Relaxed structures from a DFT study of a vacancy of Ga next to a vacancy of Sb in GaSb (F-43m)

They can include metastable forms, forms that only their symmetry keeps from distorting, and reference structures, such as a clean host or a free molecule. Many lattices were held, and may come from another functional. Learned potentials proposed many of the starting structures, and made any amorphous part.

A supercell with the defect (107 Ga and 107 Sb atoms, charge -2), relaxed in r2SCAN:
214
Lattice="0.0002 0 -18.3959 18.3976 0 -0.0002 0 -18.3979 0" pbc="T T T"
Ga 9.212 -9.212 -18.393
Ga 6.153 -6.153 -18.377
Ga 2.972 -15.453 -18.328
Ga 15.453 -2.971 -18.328
Ga 3.349 -3.348 -18.07
Sb 1.316 -17.062 -17.066
Sb 17.061 -1.316 -17.066
Sb 7.626 -16.874 -16.893
Sb 13.837 -16.866 -16.869
Sb 4.569 -13.842 -16.901
Sb 10.729 -13.807 -16.873
Sb 16.866 -13.837 -16.869
Sb 1.526 -10.745 -16.875
Sb 7.662 -10.749 -16.875
Sb 13.807 -10.729 -16.874
Sb 4.593 -7.673 -16.86
Sb 10.749 -7.662 -16.875
Sb 16.874 -7.626 -16.893
Sb 7.673 -4.593 -16.86
Sb 13.842 -4.569 -16.901
Sb 10.744 -1.525 -16.875
Sb 1.455 -4.601 -16.789
Sb 4.601 -1.454 -16.789
Ga 2.932 -18.265 -15.368
Ga 0.07 -15.419 -15.413
Ga 12.282 -15.349 -15.356
Ga 3.061 -12.298 -15.351
Ga 15.349 -12.282 -15.356
Ga 0 -9.184 -15.361
Ga 12.298 -3.06 -15.351
Ga 18.266 -2.931 -15.369
Ga 15.418 -0.07 -15.413
Ga 9.184 0 -15.362
Ga 6.113 -15.331 -15.341
Ga 9.202 -12.275 -15.334
Ga 6.136 -9.213 -15.333
Ga 12.275 -9.202 -15.334
Ga 3.071 -6.142 -15.307
Ga 9.214 -6.136 -15.333
Ga 15.331 -6.112 -15.341
Ga 6.141 -3.071 -15.307
Sb 4.584 -16.865 -13.809
Sb 10.721 -16.866 -13.819
Sb 16.86 -16.86 -13.834
Sb 1.516 -13.822 -13.826
Sb 7.66 -13.807 -13.805
Sb 13.797 -13.797 -13.811
Sb 4.593 -10.753 -13.814
Sb 10.734 -10.734 -13.801
Sb 16.866 -10.722 -13.819
Sb 1.525 -7.675 -13.789
Sb 7.671 -7.671 -13.804
Sb 13.807 -7.66 -13.805
Sb 4.597 -4.597 -13.78
Sb 10.754 -4.593 -13.814
Sb 16.865 -4.583 -13.809
Sb 1.519 -1.519 -13.816
Sb 7.675 -1.526 -13.789
Sb 13.822 -1.516 -13.826
Ga 6.118 -18.388 -12.272
Ga 18.384 -18.384 -12.287
Ga 3.061 -15.325 -12.274
Ga 9.196 -15.339 -12.27
Ga 15.34 -15.34 -12.287
Ga 0.005 -12.266 -12.289
Ga 6.128 -12.275 -12.266
Ga 12.271 -12.271 -12.269
Ga 3.067 -9.223 -12.269
Ga 9.204 -9.203 -12.263
Ga 15.339 -9.196 -12.27
Ga 6.141 -6.141 -12.262
Ga 12.275 -6.128 -12.266
Ga 18.387 -6.117 -12.272
Ga 9.223 -3.067 -12.269
Ga 15.325 -3.06 -12.274
Ga 3.044 -3.044 -12.274
Ga 12.266 -0.004 -12.289
Sb 1.525 -16.859 -10.741
Sb 7.66 -16.868 -10.728
Sb 13.784 -16.859 -10.748
Sb 4.591 -13.8 -10.725
Sb 10.728 -13.801 -10.734
Sb 16.858 -13.784 -10.748
Sb 1.529 -10.739 -10.721
Sb 7.664 -10.738 -10.731
Sb 13.801 -10.728 -10.734
Sb 4.601 -7.684 -10.74
Sb 10.738 -7.663 -10.731
Sb 16.868 -7.66 -10.728
Sb 1.529 -4.594 -10.737
Sb 7.684 -4.601 -10.74
Sb 13.8 -4.591 -10.725
Sb 4.594 -1.529 -10.737
Sb 10.739 -1.529 -10.721
Sb 16.86 -1.525 -10.741
Ga 15.318 -18.392 -9.214
Ga 6.122 -15.339 -9.19
Ga 12.258 -15.334 -9.194
Ga 18.392 -15.318 -9.214
Ga 3.056 -12.282 -9.176
Ga 9.196 -12.272 -9.194
Ga 15.333 -12.258 -9.194
Ga 0.001 -9.188 -9.183
Ga 6.131 -9.211 -9.189
Ga 12.272 -9.196 -9.194
Ga 3.063 -6.145 -9.219
Ga 9.211 -6.131 -9.189
Ga 15.338 -6.122 -9.19
Ga 6.145 -3.063 -9.219
Ga 12.283 -3.056 -9.176
Ga 0.004 -3.047 -9.201
Ga 3.047 -0.003 -9.201
Ga 9.189 -0.001 -9.183
Sb 4.579 -16.873 -7.658
Sb 10.725 -16.868 -7.65
Sb 16.839 -16.839 -7.699
Sb 7.658 -13.805 -7.656
Sb 13.792 -13.792 -7.665
Sb 10.732 -10.732 -7.663
Sb 16.868 -10.725 -7.651
Sb 7.672 -7.672 -7.661
Sb 13.805 -7.658 -7.656
Sb 4.621 -4.621 -7.713
Sb 16.873 -4.58 -7.658
Sb 1.526 -1.526 -7.654
Sb 1.524 -13.822 -7.638
Sb 4.594 -10.742 -7.649
Sb 1.536 -7.644 -7.646
Sb 10.742 -4.593 -7.649
Sb 7.644 -1.536 -7.646
Sb 13.822 -1.524 -7.639
Ga 18.357 -18.357 -6.155
Ga 3.104 -3.103 -6.179
Ga 12.279 -18.387 -6.112
Ga 3.038 -15.386 -6.084
Ga 9.18 -15.342 -6.112
Ga 15.323 -15.323 -6.123
Ga 6.117 -12.29 -6.109
Ga 12.262 -12.262 -6.122
Ga 18.386 -12.279 -6.113
Ga 3.059 -9.201 -6.12
Ga 9.204 -9.204 -6.121
Ga 15.341 -9.181 -6.112
Ga 0.01 -6.087 -6.102
Ga 6.133 -6.133 -6.139
Ga 12.29 -6.117 -6.109
Ga 9.201 -3.059 -6.12
Ga 15.386 -3.038 -6.084
Ga 6.087 -0.01 -6.102
Sb 7.63 -16.881 -4.579
Sb 13.817 -16.868 -4.58
Sb 4.571 -13.828 -4.577
Sb 10.724 -13.804 -4.589
Sb 16.867 -13.817 -4.58
Sb 1.53 -10.739 -4.589
Sb 7.656 -10.739 -4.591
Sb 13.803 -10.724 -4.589
Sb 4.597 -7.658 -4.598
Sb 10.738 -7.656 -4.591
Sb 16.88 -7.63 -4.579
Sb 7.657 -4.597 -4.598
Sb 13.828 -4.571 -4.577
Sb 1.538 -4.507 -4.579
Sb 4.507 -1.537 -4.578
Sb 10.739 -1.53 -4.589
Sb 1.473 -16.908 -4.548
Sb 16.907 -1.473 -4.548
Ga 12.278 -15.331 -3.061
Ga 9.166 -12.3 -3.055
Ga 15.331 -12.278 -3.061
Ga -0.001 -9.198 -3.059
Ga 6.119 -9.203 -3.06
Ga 12.299 -9.166 -3.055
Ga 3.026 -6.125 -3.097
Ga 9.203 -6.119 -3.06
Ga 6.124 -3.025 -3.097
Ga 9.198 0.001 -3.059
Ga 15.417 -18.287 -2.982
Ga 5.981 -15.473 -3.028
Ga 18.287 -15.418 -2.982
Ga 3.03 -12.299 -3.038
Ga 15.473 -5.981 -3.028
Ga 12.299 -3.03 -3.038
Ga 0.462 -2.56 -3.004
Ga 2.558 -0.463 -3.002
Sb 4.326 -17.078 -1.587
Sb 4.625 -4.625 -1.571
Sb 17.077 -4.326 -1.587
Sb 10.739 -16.869 -1.53
Sb 1.516 -13.858 -1.529
Sb 7.592 -13.87 -1.549
Sb 13.825 -13.825 -1.517
Sb 4.589 -10.746 -1.536
Sb 10.74 -10.74 -1.539
Sb 16.868 -10.739 -1.53
Sb 1.532 -7.656 -1.53
Sb 7.675 -7.675 -1.535
Sb 13.87 -7.592 -1.549
Sb 10.746 -4.589 -1.536
Sb 7.656 -1.532 -1.53
Sb 13.858 -1.516 -1.529
Sb 17.065 -17.066 -1.325
Ga 6.066 -18.382 -0.064
Ga 15.42 -15.42 -0.077
Ga 18.382 -6.067 -0.064
Ga 9.184 -15.343 -0.01
Ga -0.001 -12.307 -0.006
Ga 6.115 -12.296 -0.002
Ga 12.282 -12.282 -0.009
Ga 3.059 -9.208 -0.004
Ga 15.342 -9.184 -0.01
Ga 12.296 -6.115 -0.002
Ga 9.208 -3.059 -0.004
Ga 12.306 0.001 -0.006
